DFT (PBE) predicts that CaMgSeTe (space group R3m) has an electron effective mass of 0.18 electron masses. PBE+D3(BJ) gives AuScCl4 (space group C2/m) a density of 4.077 g/cm³, a mean distance to the nearest neighbour of 2.524 Å, a lattice constant a of 11.71 Å, a lattice constant b of 3.726 Å, a lattice constant c of 7.186 Å and a β of the conventional cell of 94.33 °. DFT (PBEsol) gives ScTaO4 (space group P-4m2) (under an applied pressure of 3 GPa) a lattice constant a of 3.471 Å, a lattice constant c of 5.096 Å, a density of 7.841 g/cm³, a mean distance to the nearest neighbour of 2.012 Å, a shortest distance from Ta to its first shell of neighbours of 1.978 Å and a longest distance from Ta to its first shell of neighbours of 1.978 Å. AM05 predicts that BaZrNi10 (space group P6/mmm) (+2% (0001) biaxial strain) has a calculated band gap of 0.00 eV. DFT (PBE) gives CdCu3S2Se2 (space group P3m1) (at 8 GPa) a density of states within about 0.2 eV of the Fermi level of 0.647 states/eV per atom, a shear modulus (Hill average) of 8.17 GPa, a Young's modulus (Hill average) of 23.88 GPa, an elastic constant C11 of 106.0 GPa, an elastic constant C12 of 97.22 GPa and an elastic constant C13 of 88.86 GPa. r²SCAN0 predicts that Na2VO3 (space group Cmc21) has a magnetic moment of 0.17 μB per atom. PET-OMat-S (machine-learned potential) gives PtNi5Si3 (space group Amm2) (remark: doubtful: it relaxed to a cell whose proportions differ from the given one's by over 8%) a lowest optical phonon at the zone centre (negative if imaginary) of 109.2 cm⁻¹. PET-OMat-S (machine-learned potential) predicts that Na2CoSnO4 (space group C2/m) (-1% (001) biaxial strain) has a volume of 11.7 Å³ per atom. PET-OMat-S+D3(BJ) (machine-learned potential) predicts that ordered In0.5Ga0.5Se0.5Te0.5 (space group P-6m2) (-0.5% (0001) biaxial strain) has a lowest optical phonon at the zone centre (negative if imaginary) of 17.37 cm⁻¹. DFT (PBE) gives MnFeSe2 (space group P-4m2) (remark: doubtful: it includes the strain energy of another functional's geometry) a formation energy of -0.28 eV per atom. PET-MAD-S 1.6 (machine-learned potential) gives ordered Zn0.5Cd0.5Se0.25Te0.75 (space group R3m) a formation energy of -0.63 eV per atom. In experiments on unstrained BiSbSe2Te (phase not stated), the band gap is 0.3 eV (single crystal, approximate, bulk gap of topological insulator). revPBE+D3 gives BiSbSe2Te (space group R3m) (+0.75% (0001) biaxial strain) a calculated band gap of 0.36 eV.